{"compound": "gas-phase reaction Si(CH3)3(NHSi(CH3)3) + SiCl(OSiH3)3 → SiCl(CH3)3 + Si(CH3)3(NHSi(OSiH3)3)", "system": "second reactant: a molecular model of a chloride; surface modeled: silica", "method": "ωB97M-V//ωB97X-D3(BJ)", "remark": "not checked against measurements", "reaction free energy ΔG at 100 °C and 1 bar [kJ mol⁻¹]": -26.6, "reaction free energy ΔG at 200 °C and 1 bar [kJ mol⁻¹]": -25.2, "reaction free energy ΔG at 300 °C and 1 bar [kJ mol⁻¹]": -23.9, "reaction free energy ΔG at 400 °C and 1 bar [kJ mol⁻¹]": -22.6}
{"compound": "gas-phase reaction HfCpCl3 + Si(OCH3)(OSiH3)3 → Hf(CH3O)CpCl2 + SiCl(OSiH3)3", "system": "second reactant: a molecular model of a methoxy group; surface modeled: silica", "method": "ωB97M-V//ωB97X-D3(BJ)", "remark": "not checked against measurements", "reaction free energy ΔG at 100 °C and 1 bar [kJ mol⁻¹]": 32.5, "reaction free energy ΔG at 200 °C and 1 bar [kJ mol⁻¹]": 33.4, "reaction free energy ΔG at 300 °C and 1 bar [kJ mol⁻¹]": 34.4, "reaction free energy ΔG at 400 °C and 1 bar [kJ mol⁻¹]": 35.4}